Task: estimate the r²SCAN ΔSCF on HSE06 geometries result for an O atom (bonded to 2 Si at 1.59 to 1.66 Å with an angle of 132°; 3.4 Å from the defect's centre; 1.3 Å into the amorphous SiO2 from the interface) at a Ge dangling bond (backed by three Si) (charge -1; 0.4 Å into the Si0.75Ge0.25 from the interface) in a stack of SiO2 on fully relaxed (001) Si0.75Ge0.25 (remark: atoms' shifts narrowly missed their lab check; one small model of the interface; the alloy is an ordered stand-in).
Answer: O 1s CLS vs. mean BE inside defect-free a-SiO2 -1.64 eV

Q: What does r²SCAN ΔSCF give for an O atom (neighbours In at 2.09 Å (which has 6 O), In at 2.12 Å (5 O), In at 2.23 Å (5 O), In at 2.53 Å (5 O); 2.55 Å from the defect) at interstitial H (charge -1; as H on metal; nearest metals In at 1.8 Å, In at 2.0 Å, Ga at 3.2 Å, Zn at 3.3 Å and Ga at 3.5 Å) in amorphous InGaZnO_x (In/Ga/Zn molar ratio 3/1/1) (remark: not checked against measurements; a learned potential made the glass; usually not the lowest form at this charge; without the cell's charged background, about 0.2 eV higher per unit of positive charge)?
A: The O 1s BE shift vs. mean O BE of the defect-free film is -0.64 eV.

Q: What does r²SCAN ΔSCF give for an O atom (of a hydroxyl; neighbours Ga at 1.88 Å (which has 4 O), Zn at 2.00 Å (3 O); H at 0.983 Å; 0.98 Å from the defect) at two interstitial H from a split H2 (charge 0; as one H on metal and a hydroxyl; the metals nearest to either H are Zn at 1.7 Å, Zn at 1.7 Å, Zn at 2.3 Å, Ga at 2.4 Å and Ga at 2.6 Å) in InGaZnO4 (amorphous, low density, 5.53 g/cm³) (remark: a learned potential made the glass)?
A: The O 1s BE shift vs. mean O BE of the defect-free film is 1.12 eV.

Q: What does PBEsol ΔSCF on HSE06 geometries give for an O atom (bonded to 3 Hf at 2.01 to 2.17 Å; 3.9 Å from the defect's centre; 3.0 Å into the amorphous HfO2 from the interface) at an O vacancy with added 2 F (charge 0; 0.3 Å into the amorphous HfO2 from the interface) in a stack of amorphous HfO2 on amorphous InGa3Zn2O8 (remark: atoms' shifts narrowly missed their lab check; one small model of the interface)?
A: The O 1s CLS vs. mean BE inside defect-free a-HfO2 is -0.18 eV, the initial-state term of the O 1s XPS chemical shift, measured from the mean peak position within the amorphous HfO2 layer of the model without the defect is -0.25 eV and the O 1s binding energy shift arising from final-state effects, relative to the average line inside the amorphous HfO2 in the absence of the defect is 0.07 eV.

Task: estimate the PBEsol ΔSCF on r²SCAN geometries result for Al_Hf-Ta_Hf in hafnium zirconate (HfZrO4) (No. 7) (polar orthorhombic phase, Hf and Zr in alternate (001) planes, charge 0, atom: O with 1 Al at 2.04 Å, 2 Zr at 2.16 to 2.40 Å and 1 Ta at 2.23 Å, 2.0 Å from the defect) (remark: such values missed their lab check).
Answer: O 1s core-level shift relative to the same site in the perfect crystal -0.22 eV and O 1s core-level shift with respect to the site-averaged pristine bulk value 0.00 eV

Q: What does LAK ΔSCF on r²SCAN geometries give for an O atom (neighbours In at 2.06 Å (which has 5 O), In at 2.07 Å (5 O), In at 2.08 Å (6 O); 2.41 Å from the defect) at an O vacancy (charge +2; the missing O was bonded to 4 In; nearest metals In at 2.4 Å, In at 2.4 Å, In at 2.6 Å, In at 2.7 Å and Ga at 3.3 Å) in amorphous InGaZnO_x (In/Ga/Zn molar ratio 3/2/1) (remark: not checked against measurements; a learned potential made the glass; includes a lasting rearrangement of the glass; without the cell's charged background, about 0.2 eV higher per unit of positive charge)?
A: The O 1s BE shift vs. mean O BE of the defect-free film is -0.28 eV.

Task: estimate the r²SCAN ΔSCF on r²SCAN+rVV10 geometries result for an O atom (bonded to Ru; one of 3 alike) of intact adsorbed RuO4 on wurtzite ZnO(10-10) bearing 11.9 F per nm² after fluorination (coverage = 0.75/nm2) (remark: not checked against measurements; the surface is metastable, as it has a lower form; less sure, as electrons probably drifted into a level that the hole pulls down).
Answer: O 1s binding energy shift relative to O bonded to Ru in gas-phase RuO4 -1.21 eV and final-state component ΔE_final of the O 1s shift from O bonded to Ru in RuO4 gas -2.44 eV

Q: What does HSE06 ΔSCF on r²SCAN geometries give for Li_Mg-Ti_Mg in magnesia (MgO) (charge +1, atom: O with 1 Ti at 1.93 Å, 4 Mg at 2.10 to 2.26 Å and 1 Li at 2.25 Å, 1.9 Å from the defect) (remark: such values missed their lab check)?
A: The O 1s core-level shift relative to the perfect crystal is 0.89 eV.